Calculated properties

Nb4Zr3N7 (Cm, no. 8), neutral missing Zr atom (V_{Zr}) (site 1 of 3), supercell size: 42 atoms, reference: pure elements
functional: hybrid DFT (HSE06)
remark: doubtful: it includes the strain energy of another functional's geometry
defect formation energy: 2.37 eV

HfAsO4F (C2/m), neutral As vacancy, 28-atom cell, from the pure elements
functional: hybrid DFT (HSE06)
defect formation energy: 9.67 eV

Zn3IrHf4 (Pmmm, no. 47), neutral missing Hf atom (V_{Hf}) (next to 6 Hf, 2 Ir and 6 Zn), supercell size: 32 atoms, reference: pure elements
functional: MS-B86bl
remark: doubtful: it includes the strain energy of another functional's geometry
defect formation energy: 1.62 eV

AgAuZr2 (P4mm, no. 99), neutral interstitial C atom (C_{i}), supercell size: 32 atoms, reference: pure elements
functional: PET-MAD-S 1.6 (machine-learned potential)
defect formation energy: 0.16 eV

Au4Cu (C2/m), neutral H interstitial, 30-atom cell, Au-rich
functional: DFT (LDA)
remark: doubtful: it includes the strain energy of another functional's geometry
defect formation energy: 0.17 eV

Ga3Ag4MgSr2 (P-4m2, no. 115), neutral antisite Mg on the Ag sublattice (Mg_{Ag}) (site 1 of 3), supercell size: 30 atoms, reference: pure elements
functional: DFT (r2SCAN)
defect formation energy: -0.02 eV

MgTaRh2 (I4/mmm), neutral Rh vacancy, 32-atom cell, from the pure elements
functional: PET-OMat-S (machine-learned potential)
defect formation energy: 2.57 eV

ZnAgRbS2 (Cmme, no. 67), neutral antisite S on the Ag sublattice (S_{Ag}), supercell size: 40 atoms, reference: pure elements
functional: PET-OMat-S (machine-learned potential)
defect formation energy: 0.97 eV